First-principles data

[transition-state theory on optB88-vdW//r2SCAN+rVV10 (no better than guessing on published processes)] clean Mo(110) vs. amorphous SiO2 with 4.1 OH/nm², initial uptake of MoCl5 after the inhibitor imidazole (100 Pa; a layer with a one-molecule gap in each cell wherever it stays), precursor at 10 Pa (remark: r2SCAN+rVV10 missed its lab check on sticking probabilities; first steps on ideal surfaces, not a film's selectivity; one patch of a glass that a learned potential made; the slab has a lower form; this approach missed its lab check on selectivity; uptake on Mo(110) may be too high; uptake on SiO2 may be too low): log10 of the uptake rate on Mo(110) over that on SiO2 (250 °C) = 0.0, log10 of the uptake rate on Mo(110) over that on SiO2 (400 °C) = 0.4, log10 of the uptake rate on Mo(110) over that on SiO2 (550 °C) = 1.0